Calculated properties

crystal	space group	method	E_f [eV per atom]	lab value
NaHf3N4	Pm-3m	r2SCAN meta-GGA	-1.6	-
La2Si3O9	P6_3/m, No. 176	PBE0	-3.3	-
HfPtGe	Pnma, No. 62	DFT (PBEsol)	-1.0	-
Zr3TaC4	R-3m	r2SCAN meta-GGA	-0.9	-
Bi3InTe4	R-3m, No. 166	r2SCAN+rVV10	-0.2	-
ScRu6P4	P-6m2, No. 187	r2SCAN meta-GGA	-0.8	-
ordered Ga0.75Al0.25P	P-43m, No. 215	r2SCAN meta-GGA	-0.6	-
LaCu6Si2	P4/mmm, No. 123	r2SCAN meta-GGA	-0.3	-
defect chalcopyrite mercury gallium telluride	-	r2SCAN+rVV10	-0.3	-
Cs2Cd2S3	C2/m, No. 12	HSE06 hybrid DFT	-1.0	-
Mg3Ta2O8	I41/a	r2SCAN meta-GGA	-3.0	-
Pd3Se2	R32, No. 155	r2SCAN meta-GGA	-0.3	-
TiMoAs2	P2_1/m, No. 11	r2SCAN meta-GGA	-0.6	-
BiOS	I4/mmm, No. 139	r2SCAN+rVV10	-0.9	-
Sr3Mo2O7	C2/c, No. 15	r2SCAN+U	-2.7	-
hexagonal PtSn	-	r2SCAN meta-GGA	-0.6	formation enthalpy -117 kJ/mol, or -0.607 eV/atom (NiAs type, 298 K)